Computed values

formula  symmetry  case  functional  remark  result
(001) NaCl-type yttrium monoantimonide surface  -  d_slab = 15.5 Å  PET-OMAD-S (machine-learned potential)  -  surface energy 0.6 J/m²
GaBa3N3  -  thin film exposing the (0001) face, ≈8-Å-thick layer with the outermost Ga substituted by In, indices in the ordered crystal's lattice basis  PBE  -  ionization energy 3.0 eV
4H-metallic silver  No. 194  Pt on a lattice site (site 2 of 2), 1 of 36 replaced  PBE  -  substitution energy 0.1 eV
Ni3TiAs4  No. 164  Ta-for-Ti substitution, 1 of 4 replaced  PBE  -  density of states within about 0.4 eV of the Fermi level 0.487 states/eV per atom
Cu4Pt  No. 166  -  PET-OMat-S (machine-learned potential)  -  shear modulus (Hill average) 61.49 GPa; Young's modulus (Hill average) 163.6 GPa; elastic constant C11 270.8 GPa; elastic constant C12 114.5 GPa; elastic constant C13 105.3 GPa; elastic constant C33 252.8 GPa
GeSi15  No. 38  neutral Si vacancy (site 6 of 8), 32-atom supercell, Si-rich conditions  PBE  doubtful: it includes the strain energy of another functional's geometry  formation energy 3.4 eV
(11-20) Al3P2As surface  No. 156  d_slab = 7.8 Å  r2SCAN  -  ionization energy 5.9 eV
In2TeSe  R3m  sheet, 3 layers  MACE-MPA-0+D3(BJ) (machine-learned potential)  -  cleavage energy 0.3 J/m²